Calculated properties

hexagonal LiBeSb; HSE06+D3; net magnetization: 0.00 μB per atom
Zn2Fe7O12 [I4_1/amd]; r²SCAN+U; net magnetization: 1.24 μB per atom
Cu2ZnSiTeS3 [P1]; r²SCAN; net magnetization: 0.00 μB per atom
MgMo2O4 [Fd-3m]; r²SCAN+U; net magnetization: 0.00 μB per atom